First-principles data

At the r2SCAN meta-GGA level, LaPd4P2 (space group P42/mnm) shows an elastic constant (C11) of 183 GPa, an elastic constant (C12) of 108 GPa, an elastic constant (C13) of 134 GPa, an elastic constant (C33) of 177 GPa, an elastic constant (C44) of 59.7 GPa and an elastic constant (C66) of 29.2 GPa.
According to r2SCAN+U, CaScPuO6 (space group #163) has an energy above hull of 84 meV/atom and a density of 5.61 g/cm³.
According to r2SCAN meta-GGA, CrRh8 (space group #139) has a permittivity at 633 nm (ε1) of -30 and a permittivity at 633 nm (ε2) of 33.
At the r2SCAN meta-GGA level, Sr2In12Ga (space group #125) shows a mean Bader charge (Sr) of 1.40 e, a mean Bader charge (In) of -0.20 e and a mean Bader charge (Ga) of -0.36 e.
According to r2SCAN+rVV10, Cs2MnVSe4 (space group #70) has a computed band gap of 0.48 eV.
According to r2SCAN+rVV10, C16H16N2O4 (space group #2) has a hole mass (at 11° from b) of 1.9 m_e, a hole mass (at 12° from a) of 5.3 m_e and a hole mass (normal to the ab plane) of 25 m_e.
At the r2SCAN meta-GGA level, ScCo2B2C (space group #139) shows an electrons per atom (filled shells, Sc 3d) of 1.7, a band centre from the Fermi level (filled shells, Sc 3d) of -3.15 eV, an electrons per atom (filled shells, Co 3d) of 7.8, a band centre from the Fermi level (filled shells, Co 3d) of -2.26 eV, an electrons per atom (filled shells, B 2p) of 2.7 and a band centre from the Fermi level (filled shells, B 2p) of -4.64 eV.
According to r2SCAN meta-GGA, Mn6Sn2CN (space group #123) has an elastic constant (C11) of 195 GPa, an elastic constant (C12) of 46.0 GPa, an elastic constant (C13) of 51.2 GPa, an elastic constant (C33) of 204 GPa, an elastic constant (C44) of 56.4 GPa and an elastic constant (C66) of 48.8 GPa.
According to r2SCAN+U, RbNi3(CO3)4 (space group #155) has a volume of 10.6 Å³ per atom.
According to r2SCAN+U+rVV10, cupric tetrafluoroborate (space group #12) has a mean Bader basin volume (Cu) of 9.6 Å³, a mean Bader basin volume (B) of 1.0 Å³ and a mean Bader basin volume (F) of 13.7 Å³.
According to r2SCAN+U+rVV10, potassium tetrachlorocobaltate(II) (space group #14) has a field gradient Vzz (Co) of 0.75 ×10²¹ V/m², a field gradient's asymmetry (Co) of 0.67, a quadrupole coupling size (Co) of 7.59 MHz and a highest NQR line (Co) of 1.55 MHz.
According to r2SCAN meta-GGA, TlZnPdF6 (space group #74) has an electrons per atom (filled shells, Tl 6s) of 1.9, a band centre from the valence band top (filled shells, Tl 6s) of -3.67 eV, an electrons per atom (filled shells, Tl 6p) of 0.3, a band centre from the valence band top (filled shells, Tl 6p) of -3.93 eV, an electrons per atom (filled shells, Zn 3d) of 9.9 and a band centre from the valence band top (filled shells, Zn 3d) of -4.50 eV.